Formula & System & Method & Remark & Average Nb–O(phosphoryl) bond length [Å] & Mean bond length ⟨Nb–O$_{oxo}$⟩ [Å] & Average Nb–O(hydroxide) bond length [Å] & Average Nb–O distance to the coordinated water molecules [Å] & Count of donated hydrogen bonds to outer-sphere water & Number of HOH···solute hydrogen bonds from the outer waters \\
\hline
aqueous [NbO(C2H6O7P2)(OH)(H2O)2] & octahedral, singlet, ligand bound by 2 phosphoryl O, protonated at alcohol O and phosphoryl O ×2; ligand, in any protonation state: 1-hydroxyethane-1,1-diphosphonate & B3LYP-D4/C-PCM with 12 explicit outer waters & a species often fell apart among outer waters & 2.042 & 1.736 & 1.919 & 2.259 & 5 & 7 \\